1. W4TiN5 (P-6m2): r2SCAN density of states N(E) averaged over approximately EF ± 0.2 eV 0.381 states/eV per atom
2. ScHf3N4 (Cmmm): HSE06 density of states N(E) averaged over approximately EF ± 0.2 eV 0.204 states/eV per atom
3. orthorhombic Ag2HgGeS2Te2 (Fmm2): BEEF-vdW density of states N(E) averaged over approximately EF ± 0.2 eV 0.083 states/eV per atom
4. orthorhombic Hf2TaVC4 (Cmmm): HSE06 density of states N(E) averaged over approximately EF ± 0.2 eV 0.335 states/eV per atom